{"compound": "vacancy-compensated Mn-doped ZrO2 (monoclinic, P21/c) with 6.25% Mn on cation sites and 3.12% vacancies on O sites", "system": "fully relaxed Zr30Mn2O62 supercell, one special quasi-random structure", "method": "DFT (LDA)", "remark": "not checked against measurements", "calculated band gap (counting any defect levels) [eV]": 1.06}
{"compound": "rutile GeO2", "space_group": "P4_2/mnm", "system": "arsenic–fluorine complex (As_Ge–F_O), charge 0, atom: Ge with 5 O at 1.82 to 1.87 Å and 1 F at 1.94 Å, 1.9 Å from the defect", "method": "r2SCAN ΔSCF", "remark": "such values missed their lab check", "core-level Ge 2p binding-energy shift (relative to the perfect crystal) [eV]": 0.33, "initial-state part of the Ge 2p shift (relative to the perfect crystal) [eV]": 0.31, "final-state (screening) part of the Ge 2p shift (relative to the perfect crystal) [eV]": 0.02}
{"compound": "H at the asymmetric 52.2° grain boundary (3 -4 0)/(2 -11 10) (Σ75) in fcc Cu", "system": "lowest arrangement found, 4.17 solute atoms per nm²", "method": "DFT-r2SCAN", "remark": "the solute changed the boundary's structure; may depend on the cell's size", "shortest H-Cu distance [Å]": 1.67, "mean Bader charge of the H solute atoms [e]": -0.29, "mean Voronoi volume of the H solute atoms [Å³]": 7.7}
{"compound": "vacancy-compensated Sm-doped HfO2 (monoclinic, P21/c) with 12.5% Sm on cation sites and 3.12% vacancies on O sites", "system": "fully relaxed Hf28Sm4O62 supercell, one special quasi-random structure", "method": "r2SCAN+rVV10", "remark": "not checked against measurements", "mean optical permittivity": 4.50}
{"compound": "initially bare diamond(100), with symmetric dimers (2×1), after adsorbing 11.9 F per nm²", "system": "reaction 1/2 F2(g) → F(surface), 1.01 nm² cell", "method": "rev-vdW-DF2//r2SCAN+rVV10", "remark": "r2SCAN+rVV10 missed its lab check on metals; r2SCAN+rVV10's magnetism here may be an artefact", "mean reaction energy (from zero up to this coverage) [eV]": -3.65, "mean reaction energy (from 7.9 per nm² up to this coverage) [eV]": -3.41}
{"compound": "Ru-Al compound RuAl", "space_group": "Pm-3m", "system": "sulfur hopping between interstitial positions, p(H2S) = p(H2) = 1 bar, assuming a dilute solution and no compound formation", "method": "PBEsol + harmonic transition-state theory on rescaled r2SCAN geometries and vibrations", "remark": "not checked against measurements", "log10 of the permeability in atoms/(m s) (100 °C)": -33.5, "log10 of the permeability in atoms/(m s) (400 °C)": -9.6, "log10 of the permeability in atoms/(m s) (800 °C)": 1.6}
{"compound": "F-43m phase of SiGe with N-for-Ge substitution at 6.25% of the Ge positions (doping level 1.5×10²¹ cm⁻³)", "system": "ordered alloy at its undoped r2SCAN lattice constants, regularly spaced neutral dopants with local 3m symmetry, without spin-orbit effects", "method": "HSE06 on r2SCAN geometries", "remark": "not checked against measurements; another form is close in energy, and other methods may prefer it", "magnetic moment per dopant [μB]": 1, "magnetic moment on N [μB]": 0.05, "magnetic moment on N's neighbors [μB]": 0.24}
{"compound": "reaction WF3(NH2)(g) + e⁻ → WF2(NH2)⁺(g) + F(g) + 2e⁻", "method": "CCSD(T)//ωB97X-D3(BJ)", "remark": "not checked against measurements; a ground state's spin is unsure", "thermochemical threshold energy at 0 K [eV]": 13.06}
{"compound": "silicon (100)-(2×1) with a single hydrogen on each dimer atom, after 1.7 H per nm² are replaced by bromine", "system": "A = 1.18 nm² per surface cell", "method": "r2SCAN+rVV10", "mean Bader charge (added Br bonded to 1 Si) [e]": -0.70, "mean Br-Si bond length (added Br bonded to 1 Si) [Å]": 2.251}
{"compound": "a-Si3N4 slab terminated by NH2 (4.3 nm⁻²) and NH (4.3 nm⁻²)", "system": "reaction C2H3O2* + H2O → AcOH + OH* at a full inhibitor layer of acetic acid (bound by AcOH + NH2* → C2H3O2* + NH3; 4.3 per nm²), slab cell with a surface area of 1.16 nm²", "method": "r2SCAN+rVV10", "remark": "its edge-sharing tetrahedra may be unusually reactive; one patch of a glass that a learned potential made; the slab has a lower form", "length of the new O-Si bond in the product [Å]": 1.63}
{"compound": "gaseous Ir(O)H", "system": "name: hydridooxoiridium", "method": "B2GP-PLYP-D3(BJ)//ωB97X-D3(BJ)", "remark": "the singlet is spin-contaminated, so the true gap may differ much", "electronic energy of the singlet relative to the triplet [eV]": 0.17}
{"compound": "Hf0.5Zr0.5O2 (polar orthorhombic Pca2₁) doped with Y on 6.25% of the cation sublattice and charge-balanced by vacancies on 1.56% of O sites", "system": "lattice-matched to the polar phase's (111) plane under +2% biaxial strain, own minimum-energy orientation, cation disorder from a single Hf15Zr15Y2O63 SQS", "method": "HSE06 on r2SCAN+rVV10 geometries", "remark": "not checked against measurements", "energy relative to the polar Pca21 film [meV per formula unit]": 0.0}
{"compound": "m-HfO2", "system": "beryllium hopping between interstitial positions, path: the lowest for long-range travel along one line, charge +2", "method": "DFT-r2SCAN", "remark": "a rival form or path lies close; not checked against measurements", "migration volume (positive if pressure raises the barrier) [Å³]": 3.1, "slope of the migration barrier with tensile biaxial strain in the (001) plane [meV/%]": 10, "slope of the migration barrier with tensile strain under uniaxial stress along [100] [meV/%]": -27}
{"compound": "Be and Si co-doped wurtzite GaN (12.5% and 12.5% of cation sites, respectively)", "system": "fully relaxed Ga36Be6Si6N48 supercell, one special quasi-random structure", "method": "DFT-r2SCAN", "remark": "the same calculation in r2SCAN+rVV10 missed its lab check", "optical permittivity perpendicular to c": 5.14, "optical permittivity along c": 5.32}
{"compound": "amorphous SiO2 surface bearing 4.1 OH groups per nm²", "system": "reaction OH* + Si(OH)(OtBu)3 → C12H27O4Si* + H2O (Si(OH)(OtBu)3 = tris(tert-butoxy)(hydroxy)silane), lateral cell area 1.45 nm², under 10 Pa of gas", "method": "transition-state theory on optB88-vdW//r2SCAN+rVV10", "remark": "r2SCAN+rVV10 missed its lab check on sticking probabilities; one patch of a glass that a learned potential made; the slab has a lower form; with estimated vibrations", "log10 of the net rate per site in s⁻¹, ignoring competing reactions (150 °C)": -4.8, "log10 of the net rate per site in s⁻¹, ignoring competing reactions (250 °C)": -1.5, "log10 of the net rate per site in s⁻¹, ignoring competing reactions (350 °C)": -0.5, "log10 of the net rate per site in s⁻¹, ignoring competing reactions (450 °C)": -0.9}
{"compound": "amorphous Al2SiO5", "system": "reaction Al-O + HF → Al-F + H-O of one molecule with one Al-O bond, at one 1.8 Å bond picked as typical, with the attacked Al bonded to 4 O, and the leaving O to 1 Si and 2 Al at angles of 92° and 138° to the bond", "method": "r2SCAN+rVV10", "remark": "a learned potential made the glass; other bonds change too; rough, as the saddle's unstable mode wasn't resolved", "zero-point correction to the transition-state energy (relative to the free gas and the empty glass) [eV]": 0.03}